unsupported (100) nanosheet comprising 2 cationic layers of orthorhombic Pca21-ZrO2, polar axis c, with 2 H2O taken up on each face per 26 Å² cell
functional: r²SCAN+rVV10
remark: not checked against measurements
spacing between cation layers 1 and 2 (counted from the surface, mean of both faces): 2.688 Å